First-principles data

| Crystal | Symmetry | System | Theory | Remark | ΔH<sub>f</sub> [eV/atom] |
|---|---|---|---|---|---|
| RuFe | P4/mmm | - | PBE | doubtful | 0.23 |
| In<sub>2</sub>GeSiO<sub>7</sub> | C2/m | C2/m site ordering, fraction of unlike pairs = 100% | revPBE | - | -1.77 |
| TiSiC<sub>2</sub> | P3m1 | P3m1 site ordering, fraction of unlike pairs = 25% | PET-OMAD-S (machine-learned potential) | - | -0.13 |
| Sn<sub>2</sub>SrAs<sub>2</sub> | R-3m | - | PBEsol | - | -0.56 |
| KSbO<sub>2</sub>S | P4mm | - | PBEsol | - | -0.97 |
| SnPb<sub>3</sub>S<sub>2</sub>Se<sub>2</sub> | Pmmm | - | r2SCAN | - | -0.60 |
| TiSiO<sub>4</sub> | P-6m2 | - | SevenNet-0+D3(BJ) (machine-learned potential) | - | -2.90 |
| Al<sub>4</sub>Zn<sub>2</sub>Co | Cmcm | - | PBE | - | -0.15 |
| Ga4Al2N3P3 | P3m1 | - | SevenNet-l3i5 (machine-learned potential) | - | -0.35 |
| VTiNb<sub>2</sub>O<sub>8</sub> | Cm | - | PBE | doubtful: it includes the strain energy of another functional's geometry | -2.64 |
| MoW<sub>3</sub>Se<sub>2</sub>Te<sub>6</sub> | Pm | - | PET-MAD-S 1.6 (machine-learned potential) | doubtful: it includes the strain energy of another functional's geometry | -0.25 |
| SnPb<sub>6</sub>Se<sub>7</sub> | R-3 | - | PBE | doubtful: it includes the strain energy of another functional's geometry | -0.53 |